Calculated properties

Ta₈W₂Ru (space group C2/m) by r2SCAN -> bulk modulus 233 GPa
chromic arsenate (CrAsO₄) (space group Cmmm) by r2SCAN+U -> bulk modulus 241 GPa
ErCuAl (space group P-62m) by r2SCAN -> bulk modulus 93 GPa
YCuC (space group C2/m) by r2SCAN -> bulk modulus 103 GPa
C₈H₅F (space group P2₁) by r2SCAN+rVV10 -> bulk modulus 10 GPa
Ba5Sr5Bi6 (space group Amm2) by r2SCAN+rVV10 -> bulk modulus 29 GPa
La₅In₄Ga (space group P4/mmm) by r2SCAN -> bulk modulus 52 GPa
Ba₄InGe₃ (space group Pmm2) by r2SCAN -> bulk modulus 30 GPa
BaCuV2O7 (space group Pnma) by r2SCAN -> bulk modulus 83 GPa
CaGaSi (space group P6̄m2) by r2SCAN -> bulk modulus 64 GPa
Hf₄PtZn₃ (space group Pmm2) by r2SCAN -> bulk modulus 136 GPa
Ba3Mg4Si4 (space group Immm) by r2SCAN -> bulk modulus 46 GPa
Ti₆WRh₅ (space group Cmmm) by r2SCAN -> bulk modulus 206 GPa
Nb₂NiSe₂S₄ (space group C2/m) by r2SCAN+rVV10 -> bulk modulus 44 GPa
Y₂CoNiSn₄ (space group Pm) by r2SCAN -> bulk modulus 82 GPa
Ru₆Al₅Si (space group Cmmm) by r2SCAN -> bulk modulus 232 GPa
Cs₂NaCrCl₆ (space group Fm3̄m) by r2SCAN+U+rVV10 -> bulk modulus 27 GPa
RhIr₂Sn₄ (space group R3̄m) by r2SCAN -> bulk modulus 144 GPa
MnPd₂Pt₈ (space group C2/m) by r2SCAN -> bulk modulus 237 GPa
BaVF5 (space group P212121) by r2SCAN+U -> bulk modulus 40 GPa
CaNi₂Al₂ (space group P4/nmm) by r2SCAN -> bulk modulus 92 GPa
CoAl₂S₄ (space group Fd3̄m) by r2SCAN -> bulk modulus 93 GPa
GaSiO₃ (space group P3̄1m) by r2SCAN -> bulk modulus 159 GPa
Sc₅Sn₂Si₂ (space group Cmce) by r2SCAN -> bulk modulus 79 GPa